3C-SiC (space group F-43m) was studied in B3LYP, where its calculated smallest direct gap equals 6.333 eV. When it is measured, the smallest direct gap is 6.0 eV (3C, 298 K).
HgCd₇S₆Te₂ (space group #156) (+1% isotropic strain within the (0001) plane) was studied in r2SCAN (remark: doubtful: the gap is so narrow that the bands may be crossed or inverted), where its calculated smallest direct gap equals 0.031 eV.
Within PBEsol, chalcopyrite ZnSiAs₂ (space group #122) ((001) in-plane biaxial strain of -3%, no out-of-plane cell relaxation) is found to have a calculated smallest direct gap of 1.096 eV. In the lab, unstrained ZnSiAs2 (chalcopyrite, I-42d) shows a smallest direct gap of 2.12 eV (300 K, A transition, pseudodirect material).
Within rSCAN, Sr2HfSnO6 (space group P4/mmm) (at 2.5 GPa) is found to have a calculated smallest direct gap of 4.665 eV.